{"compound": "F-43m InSb host with mercury incorporated at 3.12% of the indium lattice positions (4.5×10²⁰ cm⁻³)", "system": "neutral impurity centers of point symmetry -43m, periodically repeated, lattice vectors from the r2SCAN+rVV10 pristine crystal", "method": "DFT (r2SCAN)", "remark": "not checked against measurements", "⟨d_NN⟩ around Hg [Å]": 2.790, "shift of Hg away from its nominal lattice site [Å]": 0.00, "average bond length of the replaced host atom before doping [Å]": 2.824}